Simulation summary

[transition-state theory on rev-vdW-DF2//r²SCAN+rVV10] a-Al₂O₃ slab with 7.2 surface OH per nm², reaction HfCl4 → HfCl3* + Cl*, surface cell area 1.11 nm², p = 10 Pa (remark: this method missed its lab check on sticking probabilities; includes a surface proton's move; one patch of a glass that a learned potential made; other bonds change too; the slab has a lower form): base-10 logarithm of the unimolecular rate constant from the adsorbed state in s⁻¹ at 250 °C = 11.6
[transition-state theory on HSE06-D3(BJ)//r²SCAN+rVV10] amorphous SiO2 with 4.1 OH per nm², reaction [C2H3O2]* + MoO2Cl2 → Cl* + [C2H3O2]MoO2Cl at a full inhibitor layer of acetic acid (bound by AcOH + OH* → C2H3O2* + H2O; 3.4 per nm²), 1.45 nm² cell, gas at 10 Pa (remark: not checked against measurements; a higher saddle may lie on the way; an unconfirmed saddle; one patch of a glass that a learned potential made; the slab has a lower form; with estimated vibrations): base-10 logarithm of the unimolecular rate constant from the adsorbed state in s⁻¹ at 400 °C = 0.7
[transition-state theory on rev-vdW-DF2//r²SCAN+rVV10] a-Si₃N₄ with 4.3 NH₂/nm² and 4.3 NH/nm², reaction N-H* + Ru(PhEt)(Et-chd) → N-Ru(Et-chd)(PhEt·H)* (Ru(PhEt)(Et-chd) = (1-ethyl-1,4-cyclohexadiene)(ethylbenzene)ruthenium) at a full inhibitor layer of acetic acid (bound by AcOH + NH2* → C2H3O2* + NH3; 4.3 per nm²), surface cell area 1.16 nm², p = 10 Pa (remark: not checked against measurements; crowded by its periodic images; its edge-sharing tetrahedra may be unusually reactive; one patch of a glass that a learned potential made; the slab has a lower form; with estimated vibrations): base-10 logarithm of the unimolecular rate constant from the adsorbed state in s⁻¹ at 250 °C = -18.7
[transition-state theory on ωB97M-V//r²SCAN+rVV10] amorphous HfO2 with 6.7 OH per nm², reaction O-H* + HfCp2Cl2 → O-Hf(C5H5)2Cl* + HCl (HfCp2Cl2 = dichlorobis(cyclopentadienyl)hafnium) at a full inhibitor layer of acetic acid (bound by AcOH + OH* → C2H3O2* + H2O; 6.7 per nm²), less one molecule per cell,, 1.19 nm² cell, gas at 10 Pa (remark: not checked against measurements; a lower path may exist; a surface atom is drawn up, over an unknown barrier; an unconfirmed saddle; one patch of a glass that a learned potential made; with estimated vibrations): base-10 logarithm of the unimolecular rate constant from the adsorbed state in s⁻¹ at 250 °C = -4.0
[transition-state theory on rev-vdW-DF2//r²SCAN+rVV10] bare Ru(0001) surface, reaction [C2H5O]* + Hf(OtBu)4 → OtBu* + [C2H5O]Hf(OtBu)3 (Hf(OtBu)4 = tetrakis(tert-butoxo)hafnium) at a full inhibitor layer of ethanol (bound by EtOH → C2H5O* + ½ H2; 5.7 per nm²), surface cell area 1.57 nm², p = 10 Pa (remark: not checked against measurements; from a constrained structure, not a true saddle; with estimated vibrations): base-10 logarithm of the unimolecular rate constant from the adsorbed state in s⁻¹ at 250 °C = -28.7